Simulation summary

Calculations on Au5Ge (space group Cmmm) with r²SCAN yield a DOS at EF with SOC of 0.25 per eV per atom.